Q: What does HSE give for a 2D sheet of NiGaS2BrCl (remark: doubtful: a missing or small moment may come from starting with too little spin, or none)?
A: The largest spin moment on one atom is 0.000 μB.

Q: What does rev-vdW-DF2 give for a monoclinic SnGeSb2Se2Te3(010) slab in Cm (film 5.9 angstroms in thickness)?
A: The ionization energy is 4.6 eV.

Task: estimate the GGA-PBEsol result for an orthorhombic Sc2TaNbO8(001) slab in Immm (film 6.8 angstroms in thickness).
Answer: ionization energy 7.1 eV

Task: estimate the PET-MAD-S 1.6 (machine-learned potential) result for hexagonal CaHgAs in P-62m.
Answer: volume 24 Å³ per atom